DFT results

formula & space group & case & theory & remark & result \\
\hline
WF6 over Ru(0001) partly covered by a (2×2) O adlayer of one-quarter monolayer in hcp threefold hollows & - & coverage 0.99 × 10¹⁴ cm⁻², molecular state & r2SCAN+rVV10 & partly dissociated, with a bond stretched by over 18%; a bond of the surface opens & min. d(F–Ru), adsorbate F to surface Ru 2.03 Å; min. d(W–O), adsorbate W to surface O 1.79 Å; largest change in W–F bond distance upon adsorption 0.350 Å \\
amorphous Si3N4 with F and NH surface densities of 4.3 and 4.3 nm⁻², respectively & - & full inhibitor layer of aniline (bound by aniline → C6H6N* + H*, opening a bond of the surface), lateral cell area 1.16 nm², 3.4 molecules per square nanometre & r2SCAN+rVV10 & this method missed its lab check on layers' densities and losses; one patch of a glass that a learned potential made; the slab has a lower form; this layer may not form & mean reaction energy, ΔE_rxn, per molecule -1.26 eV; reaction energy for refilling the vacancy left by the most weakly bound molecule -0.93 eV \\
carbon & #227 & aluminum–vacancy pair, charge -3, atom: Al with 6 C at 2.00 Å, part of the defect & PBEsol ΔSCF on r2SCAN geometries & such values missed their lab check, which had only other elements & Al 2p core-level binding energy shift relative to substitutional Al on the C site in charge state -1 -1.47 eV \\
Ca5 Cd1 Cu2 & #140 & structure optimized with r2SCAN & r2SCAN & - & Sharvin conductance per unit area through the (001) plane 0.309 ×10¹⁵ S/m²; Sharvin conductance per unit area through the (100) plane 0.376 ×10¹⁵ S/m²; Sharvin conductance per unit area through the (110) plane 0.375 ×10¹⁵ S/m²; Sharvin conductance per unit area through the (101) plane 0.361 ×10¹⁵ S/m²; Sharvin conductance per unit area through the (111) plane 0.372 ×10¹⁵ S/m² \\
adsorbed SiFI on Si–Ti-terminated C54-TiSi2(131) (lattice constants ordered a < b < c) & - & - & rev-vdW-DF2 & some starts fell apart, so it may be short-lived & adsorbate net charge from Bader charge analysis -0.67 e; adsorption-induced work function change at a coverage of one adsorbate per 1.11 nm² 0.20 eV; harmonic ν_max of the adsorbate 502 cm-1 \\
polar orthorhombic (Pca21) HfO2 with Sn on 25% of the cation sites & - & stress-free, one quasi-random Hf24Sn8O64 cell, uniform polarization reversal with oxygen crossing the cation planes, through Pbcm & LDA & not checked against measurements & polarization switching barrier 161.4 meV per formula unit; energy of the switched state referenced to the as-built state, dopants staying on the same sites 1.1 meV per formula unit; P_sp (half the switching charge along c) 73.2 μC/cm² \\
HfZrO4 & P-1 & interstitial Ta, an ordered alloy & HSE06 & - & shortest Ta–O bond length, q = +5 1.89 Å; shortest Ta–O bond length, q = +4 1.95 Å; shortest Ta–O bond length, q = +3 2.02 Å; shortest Ta–O bond length, q = +2 2.07 Å; shortest Ta–O bond length, q = +1 2.07 Å \\
CH3C(CH3)OH(ads) → CH3C(CH3)O(ads) + H(ads) on the W(110) surface & - & - & harmonic transition-state theory on r2SCAN+rVV10//rev-vdW-DF2 & the same calculation in rev-vdW-DF2 missed its lab check on barriers & lg(k_fwd/s⁻¹) at 200 °C 8.3; lg(k_fwd/s⁻¹) at 300 °C 9.1; lg(k_fwd/s⁻¹) at 400 °C 9.7; log10 of the site-normalized backward rate constant in s⁻¹ at unit coverages, 300 °C -5.4 \\
amorphous InGaZnO4 & - & O atom (bonded to 3 In and 1 Ga; 3.16 Å from the defect) at interstitial H (charge -1; as a hydroxyl; nearest metals Ga at 2.4 Å, Zn at 2.7 Å, In at 2.7 Å, Ga at 2.9 Å and Ga at 3.0 Å) & LAK on r2SCAN geometries & such values missed their lab check; a learned potential made the glass; metals trap two of the electrons, and in HSE06 such forms are almost never as stable as charge +1; includes a lasting rearrangement of the glass & ¹⁷O quadrupole coupling C_Q (eQV_zz/h) 1.59 MHz \\
bare Au(111) substrate & - & ordered monolayer of the phosphonic acid C12H27O3P (R-PO(OH)2 → RPO3* + H2, R = dodecyl), coverage 3.92 molecules nm⁻², 2 per surface cell & optB88-vdW on rev-vdW-DF2 geometries & this kind of calculation missed its lab check; such changes were mostly too negative; noisy by about 0.05 eV; without the herringbone reconstruction & change in work function after coating (Δφ) 0.08 eV \\
HfO2(-111) (monoclinic, hydroxylated, 2.3 terminal OH nm⁻² + 2.3 bridging OH nm⁻²) & - & N atom (bonded to 2 H and C, and to Hf of the surface; donating an H bond to O) of intact adsorbed aniline, surface coverage 0.76 nm⁻² & r2SCAN ΔSCF on r2SCAN+rVV10 geometries & its lab check passed, but had no case like this & N 1s core-electron binding energy (CEBE) from the adsorbate-free substrate's vacuum level on a scale anchored to one measured line 404.83 eV \\
amorphous mixed oxide of indium, gallium and zinc in the atomic proportions 2:1:1 & - & Ga atom (bonded to 4 O; 2.24 Å from the defect) at an O vacancy holding one H (charge +1; as H on metal; the missing O was bonded to 1 In, 1 Ga and 2 Zn; nearest metals In at 1.9 Å, Zn at 2.0 Å, Zn at 2.1 Å, Ga at 2.2 Å and Ga at 3.6 Å) & r2SCAN & not checked against measurements; a learned potential made the glass; without the cell's charged background, about 0.2 eV higher per unit of positive charge; with the core hole its sign may differ & initial-state Ga 1s core-level binding energy shift relative to the Ga average in the defect-free film -0.19 eV; initial-state chemical shift of the Ga 1s XPS binding energy from the same atom's defect-free value -0.12 eV \\
gaseous Ru(EtCp)(CO) & - & name: carbonyl(ethylcyclopentadienyl)ruthenium & ωB97M-V//ωB97X-D3(BJ) & - & 2S+1 (ground state) 2 \\
non-crystalline SiO2 with 4.1 surface OH groups per square nanometer & - & reaction [C4H7O2]* + Hf(NMe2)4 → NMe2* + [C4H7O2]Hf(NMe2)3 (Hf(NMe2)4 = tetrakis(dimethylamido)hafnium) at a full inhibitor layer of butanoic acid (bound by nPrCOOH + OH* → C4H7O2* + H2O; 3.4 per nm²), in-plane cell area 1.45 nm² & r2SCAN+rVV10 & not checked against measurements; one patch of a glass that a learned potential made; the separated products may be too high; the slab has a lower form & ΔE, separated reactants → separated products -0.32 eV \\
pristine (100) surface of TiN & - & reaction NMe3 → C3H8N* + H* (by C-H scission, on the surface's metal atoms; NMe3 = trimethylamine), in-plane cell area 1.16 nm², pressure of the gas 10 Pa & transition-state theory on rev-vdW-DF2//r2SCAN+rVV10 & this method missed its lab check on sticking probabilities & activation energy for reaction out of the adsorbed state from the Arrhenius equation at 250 °C 1.72 eV; lg(k/s⁻¹) for the reaction starting from the adsorbed state, 250 °C -4.0; log10(k_rev/s⁻¹) at 250 °C 3.8; base-10 logarithm of the reactive sticking coefficient, 250 °C -12.8 \\
hydrogenated amorphous silicon carbonitride (SiCN:H) with 39% H (modelled as Si36N22C28H54) & - & reaction Si-H + CH3OH → Si-OCH3 + H2 of one molecule with one Si-H bond, at one 1.49 Å bond picked as typical, with the attacked Si bonded to 2 H and 2 C, and the leaving H to 1 Si & r2SCAN+rVV10 & not checked against measurements; the glass is a bond-switching model & pre-reactive complex energy relative to the separated reactants (free molecule and empty glass) -0.57 eV \\
C-type yttrium oxide & - & oxygen vacancy defect, ground-state structure at each charge state q & r2SCAN & not checked against measurements & (+1/0) CTL above the VBM 3.48 eV; pressure coefficient of ε(+1/0) − E_V 3 meV/GPa; pressure coefficient of the (+1/0) transition level relative to the conduction band, as depth below the CBM 24 meV/GPa \\
hydroxylated monoclinic ZrO2 (-111) surface with a bridging OH density of 4.5 nm⁻² & - & reaction O-[C5H13O2Si]* + Ru(EtCp)2 → O-Ru(EtCp)* + [C5H13O2Si]EtCp* (Ru(EtCp)2 = bis(ethylcyclopentadienyl)ruthenium) at a full inhibitor layer of trimethoxy(propyl)silane (bound by Si(nPr)(OMe)3 + H* → SiC5H13O2* + CH4O; 2.3 per nm²), less one molecule per cell,, in-plane cell area 1.33 nm² & HSE06-D3(BJ)//r2SCAN+rVV10 & not checked against measurements & energy of the transition state with respect to the separated reactants 2.75 eV; activation barrier from the adsorbed state 4.12 eV; adsorbed-product state energy with respect to the isolated reactants 2.64 eV \\
gaseous SnCl3Br & - & name: bromotrichlorotin & binary-encounter-Bethe (BEB) theory on Hartree-Fock orbitals with an ωB97M-V threshold & not checked against measurements & total electron-impact ionization cross section at 12 eV 0.154 Å²; total electron-impact ionization cross section at 15 eV 1.74 Å²; total electron-impact ionization cross section at 20 eV 5.87 Å²; total electron-impact ionization cross section at 30 eV 11.1 Å²; total electron-impact ionization cross section at 50 eV 15.1 Å²; total electron-impact ionization cross section at 70 eV 15.7 Å² \\
interstitial F in amorphous In-Ga-Zn oxide (In:Ga:Zn = 1:1:2) & - & at a site where it rests at charge -1 as a fluoride ion, with F bonded to Zn at 2.05 Å, In at 2.12 Å, Fermi level at the conduction band minimum, against ½F2 & HISS & a learned potential made the glass; not checked against measurements; one site in one model & defect formation energy, q = -1 -3.71 eV \\
Ga2 Ir1 Li1 & #225 & - & RPBE + Boltzmann transport & the same calculation in r2SCAN missed its lab check & ρ_ph(295 K) 20.0 micro-ohm cm; ρ_ph(373 K) 25.5 micro-ohm cm; ρ_ph(673 K) 46.3 micro-ohm cm \\
fluorinated bixbyite In2O3(111), with 3.4 F per nm² & - & reaction InBr2* + F* + HBr(g) → InBr3* + HF(g) at a top In atom (originally bonded to 3 O and 3 F), 1.78 nm² cell & r2SCAN+rVV10 & not checked against measurements; a state may be metastable & ligand uptake energy (negative = exothermic) -0.39 eV \\
gas-phase abstraction TS for MoCl4 + H → MoCl3 + HCl & - & quartet path & ωB97X-D3(BJ) & - & Mo···Cl separation in the bond undergoing cleavage 2.32 Å; Mayer bond index of the breaking Mo···Cl bond 0.80; length of the forming H–Cl bond 1.66 Å; forming-bond H-Cl Mayer BO 0.39 \\
reaction Ni(tmeda)Cl2* + Si* → Ni(tmeda)Cl* + SiCl* on Ni/Si-terminated NiSi(111) & - & tmeda: tetramethylethylenediamine & optB88-vdW//rev-vdW-DF2 & this method puts whole depositions too far uphill & Δ_rE for separately adsorbed species -1.58 eV \\
reaction Ni(CH2CHCH2)* → Ni* + CH2CHCH2* on Ni-terminated δ-Ni2Si(100) (axes b < a < c) & - & - & RPBE//rev-vdW-DF2 & this method puts whole depositions too far uphill & Δ_rE for separately adsorbed species -0.12 eV \\
dissociative electron attachment to gas-phase InH(NH2) yielding H⁻ and In(NH2) & - & - & ωB97M-V//ωB97X-D3(BJ) & not checked against measurements & thermochemical reaction threshold ΔE(0 K) 0.33 eV \\
Co(C2H5)Cl on Al/Co-terminated CoAl(110) & - & - & rev-vdW-DF2 & the program warned about an electronic state & adsorbate net charge from Bader charge analysis -0.56 e; adsorption-induced work function change at a coverage of one adsorbate per 0.91 nm² -0.28 eV; harmonic ν_max of the adsorbate 3014 cm-1 \\
reaction cyclo[C(CHC)CCCHCH]* → cyclo[CCCCHCH]* + CHC* on Al-terminated RuAl(100) & - & - & harmonic transition-state theory on r2SCAN+rVV10//rev-vdW-DF2 & the same calculation in rev-vdW-DF2 missed its lab check on barriers & lg(k_fwd/s⁻¹) at 200 °C -7.6; lg(k_fwd/s⁻¹) at 300 °C -4.1; lg(k_fwd/s⁻¹) at 400 °C -1.5; log10 of the site-normalized backward rate constant in s⁻¹ at unit coverages, 300 °C 7.0 \\
the reaction cyclo[CH2CH2CH2CHCH2CH2CHCH]* → cod* + H* on Rh(211) & - & cod: 1,5-cyclooctadiene & harmonic transition-state theory on rev-vdW-DF2 & this method missed its lab check on barriers & lg(k_fwd/s⁻¹) at 200 °C 11.1; lg(k_fwd/s⁻¹) at 300 °C 11.6; lg(k_fwd/s⁻¹) at 400 °C 11.9; log10 of the site-normalized backward rate constant in s⁻¹ at unit coverages, 300 °C 6.3 \\
diamond cubic Si & Fd-3m & interstitial Ge, net spin 0 μB at charge +2 and 1 μB at charge +1 & HSE06 & one charge is never the lowest (negative U); from an extrapolated curve; such values missed their lab check & E(q = +1, R_eq of q = +2) − E(q = +1, R_eq of q = +1) 0.15 eV; S (q = +1, from the q = +2 geometry) 13 \\
3C-silicon carbide & #216 & yttrium replacing carbon, q = +3, Y relaxed off-site, no electron–phonon scattering & r2SCAN + T-matrix and Boltzmann transport & this method missed its lab check on dopants that give free carriers; the defect's scattering is probably a little low; may not be converged in the phonon mesh & lattice thermal conductivity at room temperature for a defect concentration of 1 × 10¹⁷ cm⁻³ 502 W/(m K); κ_L at room temperature with 1 × 10¹⁸ defects/cm³ 475 W/(m K); lattice heat conductivity for 1 × 10¹⁹ defects per cubic centimeter at room temperature 348 W/(m K); lattice contribution to the thermal conductivity at room temperature with 1 × 10²⁰ defects per cm³ 150 W/(m K) \\
gas-phase reaction GeMe3(OMe) → GeHMe3 + HCHO & - & - & CCSD(T)//PBE0-D3(BJ) & not checked against measurements & ΔH‡_298K for a single step 274.1 kJ mol⁻¹ \\